- decomposition of surface-bound CH2 to surface-bound CH and hydrogen adatom on Rh(100): rev-vdW-DF2 C-H distance in the transition state (breaking bond) 1.42 Å, magnitude of the transition state's imaginary frequency (rigid slab) 509 cm-1, net Bader charge on the adsorbate in the transition state -0.36 e, zero-point correction to the forward barrier -0.06 eV
- reaction Mo(N(CH3)2)4* → Mo(CH3NCH2)(N(CH3)2)3* + H* on Mo(321) precovered with 10.8 H per nm², surface cell area 1.67 nm²: rev-vdW-DF2 (remark: the barrier may be too low, as DFT didn't follow the whole path) C-H distance in the transition state (breaking bond) 1.57 Å, magnitude of the transition state's imaginary frequency (rigid slab) 847 cm-1, net Bader charge on the adsorbate in the transition state -0.71 e, zero-point correction to the forward barrier -0.17 eV
- Ru(acac)3* -> Ru(CH3C(O)CHC(CH2)O)(acac)2* + H* on Ru(10-15), Al precoverage 5.9 per nm², 1.69 nm² cell, acac: acetylacetonate: rev-vdW-DF2 C-H distance in the transition state (breaking bond) 1.49 Å, magnitude of the transition state's imaginary frequency (rigid slab) 948 cm-1, net Bader charge on the adsorbate in the transition state -1.76 e
- the reaction HCOOH* → COOH* + H* on Ir(111) precovered with 2.9 CH2CHCH2 per nm², 1.03 nm² cell: rev-vdW-DF2 C-H distance in the transition state (breaking bond) 1.19 Å, magnitude of the transition state's imaginary frequency (rigid slab) 127 cm-1, net Bader charge on the adsorbate in the transition state -0.48 e, zero-point correction to the forward barrier -0.06 eV
- the reaction cyclo[C(CH2)CCHCHCH]* → cyclo[C(CH2)CCCHCH]* + H* on Al-terminated D023-ZrAl3(110): rev-vdW-DF2 C-H distance in the transition state (breaking bond) 1.71 Å, magnitude of the transition state's imaginary frequency (rigid slab) 1169 cm-1, net Bader charge on the adsorbate in the transition state -2.94 e, zero-point correction to the forward barrier -0.19 eV
- decomposition of surface-bound CH3NC(CH3)NC to surface-bound CH2NC(CH3)NC and hydrogen adatom on Co(0001): rev-vdW-DF2 C-H distance in the transition state (breaking bond) 1.54 Å, magnitude of the transition state's imaginary frequency (rigid slab) 953 cm-1, net Bader charge on the adsorbate in the transition state -0.84 e, zero-point correction to the forward barrier -0.16 eV